crystal & system & functional & remark & result \\
\hline
Ge(100)(2×1)-H, one H atop each dimer atom & etch step (*Ge)2(*GeH)GeH + H2O(g) → (*Ge)(*GeH)GeH(OH) + *GeH (H2O breaking the Ge-Ge back bond), surface unit cell of 1.28 nm² & transition-state theory on HSE06-D3(BJ)//r²SCAN+rVV10 & r2SCAN+rVV10 missed its lab check on barriers & common logarithm of the reaction frequency per free site in s⁻¹ at 25 °C, gas supplied at 1 Torr -23.2; common logarithm of the reaction frequency per free site in s⁻¹ at 250 °C, gas supplied at 1 Torr -12.2; common logarithm of the reaction frequency per free site in s⁻¹ at 600 °C, gas supplied at 1 Torr -6.2; lg(k/s⁻¹) at 25 °C, reactant already adsorbed -17.5; lg(k/s⁻¹) at 250 °C, reactant already adsorbed -5.2 \\
clean Si0.75Ge0.25(001)-2×1 & reaction SiH3CH3(g) → SiH2CH3* + H* (dissociative adsorption) at the two atoms of one dimer (bare Si and bare Si), 2.41 nm² cell & transition-state theory on rev-vdW-DF2//r²SCAN+rVV10 & r2SCAN+rVV10 missed its lab check on barriers; one random arrangement of the alloy & log10 of the number of barrier crossings per second per free site from the gas at 1 Torr, 400 °C 2.4; log10 of the number of barrier crossings per second per free site from the gas at 1 Torr, 600 °C 2.4; log10 of the number of barrier crossings per second per free site from the gas at 1 Torr, 800 °C 2.4; log10 of the number of barrier crossings per second per free site from the gas at 1 Torr, 1000 °C 2.4; common logarithm of the rate constant in s⁻¹ for the adsorbed reactant to cross the barrier at 400 °C 9.0; common logarithm of the rate constant in s⁻¹ for the adsorbed reactant to cross the barrier at 600 °C 9.7 \\
bare GaN(10-10) & etch step *NH + HBr(g) → Br (on 1 Ga) + *NH-H (HBr splitting its H-Br bond; once the site has reacted with 1 HBr), 0.99 nm² cell & transition-state theory on r²SCAN+rVV10 & not checked against measurements & decadic logarithm of the barrier-crossing frequency per vacant site in s⁻¹ from the gas at 1 Torr and 25 °C 4.8; decadic logarithm of the barrier-crossing frequency per vacant site in s⁻¹ from the gas at 1 Torr and 250 °C 3.9; decadic logarithm of the barrier-crossing frequency per vacant site in s⁻¹ from the gas at 1 Torr and 600 °C 3.6; log10 of the rate constant in s⁻¹ for passage from the adsorbed state through the TS at 25 °C 5.9; log10 of the rate constant in s⁻¹ for passage from the adsorbed state through the TS at 250 °C 8.5; log10 of the rate constant in s⁻¹ for passage from the adsorbed state through the TS at 600 °C 10.0 \\
fluorinated anatase TiO2(001), with 4.7 terminal F per nm² & etch step HCl(g) → Cl (on 1 Ti) + H (on 1 O) (HCl splitting its H-Cl bond, starting over Ti and O), surface unit cell of 1.28 nm² & transition-state theory on ωB97M-V//r²SCAN+rVV10 & not checked against measurements & common logarithm of the reaction frequency per free site in s⁻¹ at 25 °C, gas supplied at 1 Torr 2.6; common logarithm of the reaction frequency per free site in s⁻¹ at 250 °C, gas supplied at 1 Torr 2.8; common logarithm of the reaction frequency per free site in s⁻¹ at 600 °C, gas supplied at 1 Torr 3.1; lg(k/s⁻¹) at 25 °C, reactant already adsorbed 9.3; lg(k/s⁻¹) at 250 °C, reactant already adsorbed 10.8 \\